DFT results

compound; space group; system; method; remark; result
monoclinic SrPt3P; C2/m, #12; Ba_Sr, sublattice concentration 1/6; r2SCAN+rVV10+SOC; doubtful: the cells may differ in a second way, such as a distortion that only some of them made, so their differences needn't come from the stated change; DOS near EF (about ±0.4 eV) 0.341 states/eV per atom
tetragonal BaSrFe4Se8; P4/m, #83; -; TM; not the ground state; "DOS near EF (about ±0.4 eV) 0.484 states/eV per atom; near-EF spin polarization 73.84 %; maximum site-projected spin moment 2.636 Bohr magnetons"
CsCl-type nickel monoaluminide; -; Pd_Al, sublattice concentration 1/16; MS2; -; DOS near EF (about ±0.4 eV) 0.455 states/eV per atom
cubic Li2NiIn; F-43m, #216; Co_Ni, doped with 12.5% cobalt; TPSS; -; "DOS near EF (about ±0.4 eV) 0.498 states/eV per atom; near-EF spin polarization -8.70 %; total spin magnetic moment of the cell 1.53 Bohr magnetons; maximum site-projected spin moment 1.252 Bohr magnetons"
tetragonal Ru3IrNiAl5; P4mm, #99; Au_Ni, sublattice concentration 1/4; DFT (PBEsol); -; DOS near EF (about ±0.4 eV) 0.470 states/eV per atom
orthorhombic TaW6Mo; Cmmm, #65; neutral Va_W (site 2 of 3), 32-atom supercell; MGGAC; -; DOS near EF (about ±0.4 eV) 0.437 states/eV per atom
cubic Ti2MoAu; Fm-3m, #225; neutral Va_Au, 32-atom supercell; r2SCAN meta-GGA; -; DOS near EF (about ±0.4 eV) 0.748 states/eV per atom
monoclinic SnGe4; Cm, #8; neutral Va_Ge (site 6 of 8), 30-atom supercell; DFT-LDA; -; DOS near EF (about ±0.4 eV) 0.200 states/eV per atom
tetragonal Ru2Co8In5Ga; I4/mmm, #139; -; r2SCAN meta-GGA; -; "DOS near EF (about ±0.4 eV) 0.568 states/eV per atom; near-EF spin polarization -17.91 %; maximum site-projected spin moment 1.749 Bohr magnetons"
tetragonal V2Ir9Zn; P4/mmm, #123; -; SOGGA; -; DOS near EF (about ±0.4 eV) 0.768 states/eV per atom
monoclinic UFe8Al4; C2/m, #12; neutral Al_Fe (site 1 of 2), 26-atom supercell; LDA+SOC; doubtful; "DOS near EF (about ±0.4 eV) 1.222 states/eV per atom; total spin magnetic moment of the cell 17.02 Bohr magnetons; maximum site-projected spin moment 1.656 Bohr magnetons; max. abs. orbital moment on a single atom 0.550 Bohr magnetons"
MoCo4Pt; F-43m; neutral Mo-on-Pt antisite, 24-atom cell; WC; -; "DOS near EF (about ±0.4 eV) 1.506 states/eV per atom; near-EF spin polarization -36.50 %; total spin magnetic moment of the cell 18.42 Bohr magnetons; maximum site-projected spin moment 1.208 Bohr magnetons"
orthorhombic Sn7Ge2Si5; Imm2, #44; In_Sn (site 6 of 7), sublattice concentration 1/14; HSE06 hybrid DFT; -; DOS near EF (about ±0.4 eV) 0.090 states/eV per atom
triclinic Ti2Sn3S6Se4; P-1, #2; Cl_S (next to 1 Ti), sublattice concentration 1/12; rVV10; -; DOS near EF (about ±0.4 eV) 0.206 states/eV per atom
orthorhombic AgCu5; Cmmm, #65; -; HSE06 hybrid DFT; -; DOS near EF (about ±0.4 eV) 0.236 states/eV per atom
tetragonal Ag3Cu4; I4/mmm, #139; Cd_Ag (12-fold site), sublattice concentration 1/15; mBEEF; -; DOS near EF (about ±0.4 eV) 0.276 states/eV per atom
monoclinic Pt2NiAgCu8; P2/m, #10; -; DFT (PBEsol); -; DOS near EF (about ±0.4 eV) 0.587 states/eV per atom
IrPd3; I4/mmm; neutral Pd-on-Ir antisite, 32-atom cell; HSE06 hybrid DFT; -; DOS near EF (about ±0.4 eV) 0.893 states/eV per atom
rhombohedral Y2Ir3Rh; R-3m, #166; Ru_Rh, sublattice concentration 1/4; DFT (PBEsol); -; DOS near EF (about ±0.4 eV) 0.785 states/eV per atom
YbZn11; I41/amd; -; r2SCAN+D4; -; DOS near EF (about ±0.4 eV) 0.915 states/eV per atom
orthorhombic MoIr2Co; Amm2, #38; Pt_Ir (site 2 of 3), sublattice concentration 1/16; HSE03; -; "DOS near EF (about ±0.4 eV) 0.451 states/eV per atom; near-EF spin polarization 21.79 %; total spin magnetic moment of the cell 14.19 Bohr magnetons; maximum site-projected spin moment 2.081 Bohr magnetons"
rhombohedral RhPdO2; R-3m, #166; neutral Va_Rh, 28-atom supercell; BEEF-vdW; -; DOS near EF (about ±0.4 eV) 0.540 states/eV per atom
rhombohedral BaMo6Te8; R-3, #148; neutral Va_Mo, 30-atom supercell; r2SCAN+SOC; doubtful: the average over energy may be far from the value at the Fermi level itself, and can even change the other way; DOS near EF (about ±0.4 eV) 0.358 states/eV per atom
cubic AuCu4Sn; F-43m, #216; -; r2SCAN+D3(BJ); -; DOS near EF (about ±0.4 eV) 0.352 states/eV per atom
tetragonal Ir3PtGa4; P4/mmm, #123; Ge_Ga (14-fold site), sublattice concentration 1/16; DFT (PBEsol); -; DOS near EF (about ±0.4 eV) 0.265 states/eV per atom
tetragonal AgInGa2; P4/mmm, #123; -; vdW-DF3-opt1; -; DOS near EF (about ±0.4 eV) 0.364 states/eV per atom
hexagonal TiNbCo6; P-6m2, #187; -; HSE06 hybrid DFT; -; DOS near EF (about ±0.4 eV) 0.549 states/eV per atom
Zr6PtSb2; P31m; Pb substituting for Sb, 1 in 12; DFT (PBEsol); -; DOS near EF (about ±0.4 eV) 0.749 states/eV per atom
monoclinic MnFe2Pt2Ni; P2/m, #10; Al_Pt, sublattice concentration 1/16; DFT (PBEsol); -; "DOS near EF (about ±0.4 eV) 0.995 states/eV per atom; total spin magnetic moment of the cell 0.001 Bohr magnetons; maximum site-projected spin moment 3.364 Bohr magnetons"
cubic FeIr3; Pm-3m, #221; -; TASK; -; "DOS near EF (about ±0.4 eV) 0.783 states/eV per atom; near-EF spin polarization 16.33 %; maximum site-projected spin moment 3.468 Bohr magnetons"
Ti5Se4; I4/m; Nb substituting for Ti (7-fold site), 1 in 15; r2SCAN+SOC; -; DOS near EF (about ±0.4 eV) 0.689 states/eV per atom
monoclinic Ti4GaGe7; C2, #5; neutral Va_Ti (next to 10 Ge), 48-atom supercell; DFT (PBEsol); -; DOS near EF (about ±0.4 eV) 0.346 states/eV per atom